DFT results

- migration of Ge atoms through the bulk ruthenium lattice: RPBE (remark: the same calculation in r2SCAN missed its lab check) activation energy of diffusion, Ea, with any defect formation energy included 4.16 eV
- Pt atom migration along the coincidence-matched Cu(111)/TiN(111) heterointerface with N-terminated TiN, 4:3 coincidence cell, rotation angle 30°, TiN strained by -2.4% and -2.4%: r2SCAN (remark: this method missed its lab check; an idealized interface) Q along [-101] (formation + migration) 1.74 eV, Q along [1-21] (formation + migration) 1.74 eV, activation energy difference relative to bulk diffusion, along the easiest direction -0.57 eV, difference between grain-boundary and bulk activation energies plus segregation energy (lowest-barrier direction) -0.55 eV